DFT results

HSE06 on r²SCAN+rVV10 geometries predicts that R3c LiTaO3 with a 180° domain wall on (10-10) (X-wall, -2% biaxial strain in the basal plane) (remark: not checked against measurements; the cell's two walls differ) has a domain-wall motion barrier per unit wall area of 17.3 mJ/m².